Simulation summary

Calculations on Ti$_{5}$In$_{2}$Sb(100) surface (I4/mmm) (d$_{slab}$ = 4.1 Å) with PET-OMAD-S (machine-learned potential) yield a surface energy per unit area of 1.39 J m⁻². With r2SCAN meta-GGA, we obtain for CaMgPt$_{2}$Al$_{2}$(10$\bar{1}$0) surface (P$\bar{3}$m1) (d$_{slab}$ = 15.2 Å) (remark: doubtful) an average DOS within approximately ±0.2 eV of the Fermi level of 0.433 states/eV per atom. With rev-vdW-DF2, we obtain for Sc2PdAg (Fm-3m) (remark: doubtful: it includes the strain energy of another functional's geometry) an E$_{f}$ of -0.59 eV/atom. With PET-OMat-S (machine-learned potential), we obtain for a neutral H interstitial in GeSi$_{2}$ (I4$_{1}$/amd) (30-atom simulation cell, Ge-rich chemical potentials) a ΔE$_{f}$ of 1.27 eV. With MEAM (force field), we obtain for Pd$_{8}$Cu$_{3}$ (C2/m) (remark: without LO-TO splitting) a maximum zone-center phonon frequency (no LO-TO splitting) of 214 cm^-1. Calculations on Ta$_{4}$FeZn(101) surface (P4/mcc) (d$_{slab}$ = 7.8 Å) with vdW-DF3-opt1 (remark: doubtful: it includes the strain energy of another functional's geometry) yield a surface energy per unit area of 2.77 J m⁻². With HSE06 hybrid DFT, we obtain for ordered Hf$_{0.75}$Zr$_{0.25}$Fe (P4/mmm) an average DOS within approximately ±0.4 eV of the Fermi level of 0.136 states/eV per atom. Calculations on the (101) surface of Co5BSi2 (I4/mcm) (7.7 Å film) with DFT (PBEsol) yield an average DOS within approximately ±0.2 eV of the Fermi level of 1.021 states/eV per atom, a spin polarization near E$_{F}$ of -50.08 % and a largest single-site spin moment (m$_{max}$) of 0.964 Bohr magnetons. Calculations on Sc$_{2}$SnO$_{2}$(100) surface (I4/mmm) (d$_{slab}$ = 5.3 Å) with rVV10 yield an average DOS within approximately ±0.2 eV of the Fermi level of 0.445 states/eV per atom. With r2SCAN meta-GGA, we obtain for FeRh$_{3}$Al$_{2}$(101) surface (P4/mmm) (d$_{slab}$ = 5.6 Å) an average DOS within approximately ±0.2 eV of the Fermi level of 0.368 states/eV per atom, a spin polarization near E$_{F}$ of -22.36 % and a largest single-site spin moment (m$_{max}$) of 3.494 Bohr magnetons. With r2SCAN meta-GGA, we obtain for a neutral As-on-P antisite defect in Ca$_{2}$MgPAs (Cmc2$_{1}$) (supercell size: 30 atoms, reference: pure elements) a ΔE$_{f}$ of -0.02 eV. With r2SCAN meta-GGA, we obtain for substitutional Sn on the Cr site in CrGa$_{2}$AlO$_{6}$ (R3) (1-in-4 replacement) a calculated largest energy gap near the Fermi level of 2.386 eV and a calculated HOMO-LUMO energy gap ΔE$_{HL}$ of 0.000 eV. Calculations on ScPd$_{2}$Ga(11$\bar{2}$0) surface (P6$_{3}$/mmc) (d$_{slab}$ = 10.6 Å) with DFT (PBEsol) yield a surface energy per unit area of 1.53 J m⁻². As measured, ZnO (P63mc) has a bulk modulus of 139.4 GPa (zincite, polycrystal, 298 K, adiabatic, 99% dense, ultrasonic interferometry). Calculations on wurtzite ZnO (P63mc) with r2SCAN meta-GGA yield a B$_{0}$ of 150 GPa. With GW (G₀W₀@r2SCAN), we obtain for InAlPSb (Cc) a calculated E$_{g}$ of 1.69 eV. With DFT (PBEsol), we obtain for HfZr$_{2}$S$_{6}$ (P$\bar{3}$m1) a volume per atom of 18.4 Å3/atom. With r2SCAN meta-GGA, we obtain for BaMgAsH(11$\bar{2}$0) surface (P3m1) (d$_{slab}$ = 9.0 Å) a calculated E$_{g}$ of 2.08 eV. Calculations on FrLiZnSe$_{2}$ (I$\bar{4}$m2) with PET-MAD-S 1.6 (machine-learned potential) yield a B$_{0}$ of 26 GPa. Calculations on In$_{5}$AlP$_{4}$Sb$_{2}$ (Pm) with r2SCAN meta-GGA yield a volume per atom of 27.8 Å3/atom. Calculations on Sb substituting for P in SrBPO5 (P31) (1 in 9) with r2SCANh (remark: doubtful: the cell isn't fully relaxed) yield a calculated largest energy gap near the Fermi level of 5.116 eV and a calculated HOMO-LUMO energy gap ΔE$_{HL}$ of 5.116 eV. Calculations on a neutral Co-on-Ti antisite defect (12-fold site) in Ti$_{6}$CoSe$_{2}$ (P31m) (supercell size: 27 atoms, reference: pure elements) with r2SCAN meta-GGA yield a ΔE$_{f}$ of 1.42 eV. Calculations on substitutional Ni on the Pt site in Nb$_{6}$PtAg (Pm$\bar{3}$) (1-in-4 replacement) with WC yield an average DOS within approximately ±0.4 eV of the Fermi level of 1.073 states/eV per atom. Calculations on SrMg$_{2}$AuGa (I4mm) with r2SCAN meta-GGA yield a calculated E$_{g}$ of 0.00 eV. With SevenNet-l3i5 (machine-learned potential), we obtain for BaPd$_{2}$Al(100) surface (Pmmn) (d$_{slab}$ = 6.5 Å) a surface energy per unit area of 0.65 J m⁻². Calculations on Ni$_{2}$AgCuIn$_{2}$(11$\bar{2}$0) surface (P3m1) (d$_{slab}$ = 8.7 Å) with DFT (PBEsol) yield a work function Φ of 4.47 eV. With r2SCAN meta-GGA, we obtain for substitutional Se on the Sb site (site 5 of 5) in Ga$_{5}$AlPSb$_{5}$ (P1) (1-in-10 replacement) a lattice parameter along the a axis of 4.268 angstrom, a cell parameter along the b axis of 7.375 angstrom, a c lattice constant of 11.24 angstrom, an average distance from the impurity site to the 4 nearest atoms of 2.608 angstrom and a ΔV$_{atom}$/V$_{atom}$ of -0.640 %. Calculations on a neutral H interstitial in VCuAl (I4mm) (27-atom host supercell) with HSE06 hybrid DFT yield an average DOS within approximately ±0.4 eV of the Fermi level of 0.372 states/eV per atom. With r2SCAN meta-GGA, we obtain for Ca$_{2}$Sn$_{2}$AsP(110) surface (P4mm) (d$_{slab}$ = 11.8 Å) a work function Φ of 3.91 eV. Calculations on an atomically thin sheet of MnNiS$_{4}$ (C2/m) (1 layer thick) with r2SCAN meta-GGA yield a largest single-site spin moment (m$_{max}$) of 3.021 Bohr magnetons. With EV93, we obtain for Mn$_{5}$Ga$_{6}$ (Immm) a magnetic moment of 1.27 μB/atom. With PET-OMAD-S (machine-learned potential), we obtain for Ba3Mg6Cu2AgIn3 (Fmm2) (remark: doubtful: it relaxed to a cell whose proportions differ from the given one's by over 8%) a S-wave velocity of the polycrystalline material of 1.174 km/s and a θ$_{D}$ from elastic constants of 132.9 K. With r2SCAN meta-GGA, we obtain for a neutral H interstitial in HfFeCo$_{4}$ (F$\bar{4}$3m) (24-atom host supercell) a largest host-atom relaxation distance of 0.212 angstrom.